First-principles data

We ran r²SCAN on BaAuSn3 (space group I4mm) and found that its highest vibration at Γ, without the longitudinal shift is 163 cm⁻¹, its lowest optical vibration is 50 cm⁻¹ and its frequency of Ba in step with its own copies is 66 cm⁻¹.

When Ru2CaP2 (space group #139) is calculated with r²SCAN, the highest vibration at Γ, without the longitudinal shift is 381 cm⁻¹, the lowest optical vibration is 158 cm⁻¹ and the root-mean-square frequency of the vibrations is 255 cm⁻¹.

When LiSi8 (space group P-6m2) is calculated with r²SCAN, the highest vibration at Γ, without the longitudinal shift is 487 cm⁻¹, the lowest optical vibration is 95 cm⁻¹ and the root-mean-square frequency of the vibrations is 331 cm⁻¹.

We ran r²SCAN on Rh5Y (space group #191) and found that its highest vibration at Γ, without the longitudinal shift is 272 cm⁻¹ and its lowest optical vibration is -37 cm⁻¹.

We ran r²SCAN on Ni2Ta4H3 (space group #115) and found that its highest vibration at Γ, without the longitudinal shift is 1482 cm⁻¹, its lowest optical vibration is 75 cm⁻¹ and its frequency of H in step with its own copies is 1359 cm⁻¹.

When PdRb2O2 (space group #71) is calculated with r²SCAN, the highest vibration at Γ, without the longitudinal shift is 506 cm⁻¹, the frequency of the strongest infrared line is 433 cm⁻¹, the share of the strongest infrared line in the strength of all is 68 %, the strength of the strongest infrared line is 1352 km/mol per formula unit and the strength per volume of all the infrared lines is 22.18 km/mol per Å³.

We ran r2SCAN+rVV10 on KLi2Ru2P2 (space group I4/mmm) and found that its highest vibration at Γ, without the longitudinal shift is 354 cm⁻¹, its lowest optical vibration is 43 cm⁻¹ and its frequency of K in step with its own copies is 75 cm⁻¹.

We ran r²SCAN on GaCsF3 (space group #164) and found that its highest vibration at Γ, without the longitudinal shift is 602 cm⁻¹, its scattering efficiency of the strongest Raman line between 120 and 400 cm⁻¹ is 34.0 10⁻⁹ per cm and steradian, its scattering efficiency of all the Raman lines between 120 and 400 cm⁻¹, longitudinal ones aside is 99.0 10⁻⁹ per cm and steradian and its share of the strongest Raman line between 120 and 400 cm⁻¹ in the spectrum's area is 21 %.

We ran r²SCAN on InMg2CsBr6 (space group #187) and found that its highest vibration at Γ, without the longitudinal shift is 332 cm⁻¹.

We ran r²SCAN on CsRb2AlF6 (space group P4/nmm) and found that its highest vibration at Γ, without the longitudinal shift is 593 cm⁻¹, its frequency of the strongest infrared line is 571 cm⁻¹, its share of the strongest infrared line in the strength of all is 46 %, its strength of the strongest infrared line is 1014 km/mol per formula unit and its strength per volume of all the infrared lines is 12.31 km/mol per Å³.

When magnesium bromide (MgBr2) (space group #227) is calculated with r2SCAN+rVV10, the highest vibration at Γ, without the longitudinal shift is 315 cm⁻¹, the strongest Raman line between 120 and 400 cm⁻¹ is 156 cm⁻¹, the scattering efficiency of the strongest Raman line between 120 and 400 cm⁻¹ is 164.5 10⁻⁹ per cm and steradian, the scattering efficiency of all the Raman lines between 120 and 400 cm⁻¹, longitudinal ones aside is 198.9 10⁻⁹ per cm and steradian and the share of the strongest Raman line between 120 and 400 cm⁻¹ in the spectrum's area is 80 %.

We ran r²SCAN on K2S2O5 (space group #11) and found that its highest vibration at Γ, without the longitudinal shift is 1176 cm⁻¹, its strongest Raman line between 120 and 400 cm⁻¹ is 231 cm⁻¹, its scattering efficiency of the strongest Raman line between 120 and 400 cm⁻¹ is 188.9 10⁻⁹ per cm and steradian, its scattering efficiency of all the Raman lines between 120 and 400 cm⁻¹, longitudinal ones aside is 269.0 10⁻⁹ per cm and steradian and its share of the strongest Raman line between 120 and 400 cm⁻¹ in the spectrum's area is 40 %.

We ran r2SCAN+rVV10 on CaMgBr4 (space group P2/m) and found that its highest vibration at Γ, without the longitudinal shift is 278 cm⁻¹, its strongest Raman line between 120 and 400 cm⁻¹ is 143 cm⁻¹, its scattering efficiency of the strongest Raman line between 120 and 400 cm⁻¹ is 132.3 10⁻⁹ per cm and steradian, its scattering efficiency of all the Raman lines between 120 and 400 cm⁻¹, longitudinal ones aside is 165.6 10⁻⁹ per cm and steradian and its share of the strongest Raman line between 120 and 400 cm⁻¹ in the spectrum's area is 72 %.

When sodium disulfate (Na2S2O7) (space group #2) is calculated with r²SCAN, the highest vibration at Γ, without the longitudinal shift is 1299 cm⁻¹, the strongest Raman line between 120 and 400 cm⁻¹ is 339 cm⁻¹, the scattering efficiency of the strongest Raman line between 120 and 400 cm⁻¹ is 20.2 10⁻⁹ per cm and steradian, the scattering efficiency of all the Raman lines between 120 and 400 cm⁻¹, longitudinal ones aside is 52.6 10⁻⁹ per cm and steradian and the share of the strongest Raman line between 120 and 400 cm⁻¹ in the spectrum's area is 11 %.

We ran r²SCAN on α-strontium cyanamide and found that its highest vibration at Γ, without the longitudinal shift is 2058 cm⁻¹, its strongest infrared line between 1800 and 2500 cm⁻¹ is 2055 cm⁻¹, its share of the strongest infrared line between 1800 and 2500 cm⁻¹ in the strength of all is 59 %, its strength of the strongest infrared line between 1800 and 2500 cm⁻¹ is 2085 km/mol per formula unit and its strength per volume of all the infrared lines between 1800 and 2500 cm⁻¹ is 41.10 km/mol per Å³.

We ran r2SCAN+rVV10 on Na3NbO4 (space group C2) and found that its highest vibration at Γ, without the longitudinal shift is 764 cm⁻¹, its strongest Raman line between 120 and 400 cm⁻¹ is 369 cm⁻¹, its scattering efficiency of the strongest Raman line between 120 and 400 cm⁻¹ is 15.9 10⁻⁹ per cm and steradian, its scattering efficiency of all the Raman lines between 120 and 400 cm⁻¹, longitudinal ones aside is 156.0 10⁻⁹ per cm and steradian and its share of the strongest Raman line between 120 and 400 cm⁻¹ in the spectrum's area is 4 %.